Computed values

- near-interface V_Si at SiO2/4H-SiC(1-100), 3.8 Å past interface 2 into 4H-SiC, position bonded to 4 carbon atoms: HSE06 (remark: one site in one model; the defect moves or rebonds away from this site; this method missed its lab check) vertical transition level for charge +2 to +1 above the VBM of 4H-SiC 1.59 eV, lattice relaxation energy following the vertical +2 → +1 transition 0.38 eV, vertical transition level for charge +1 to +2 above the VBM of 4H-SiC 0.82 eV, lattice relaxation energy following the vertical +1 → +2 transition 0.39 eV, mass-weighted distortion ΔQ (+2/+1) 0.8 amu^½ Å